First-principles data

r2SCAN+U run on MgVO2 (R-3m) finished: highest phonon frequency = 674 cm-1, mean phonon frequency = 375 cm-1, Debye temperature of the mean phonon frequency = 720 K, widest phonon gap = 0 cm-1, zero point energy = 69.8 meV/atom, isochoric specific heat at 298 K = 0.705 J/(g K)
DFT (r2SCAN) run on BiNbO4 (C2/c) finished: highest phonon frequency = 791 cm-1, highest longitudinal phonon frequency at gamma = 789 cm-1, mean phonon frequency = 321 cm-1, Debye temperature of the mean phonon frequency = 617 K, widest phonon gap = 27 cm-1, zero point energy = 59.8 meV/atom
DFT (r2SCAN) run on YBiO4 (C2/c) finished: highest phonon frequency = 665 cm-1, highest longitudinal phonon frequency at gamma = 651 cm-1, mean phonon frequency = 326 cm-1, Debye temperature of the mean phonon frequency = 626 K, widest phonon gap = 0 cm-1, zero point energy = 60.7 meV/atom
r2SCAN+U run on Ni2PdF6 (P-31m) finished: highest phonon frequency = 508 cm-1, highest longitudinal phonon frequency at gamma = 508 cm-1, mean phonon frequency = 277 cm-1, Debye temperature of the mean phonon frequency = 531 K, widest phonon gap = 0 cm-1, zero point energy = 51.5 meV/atom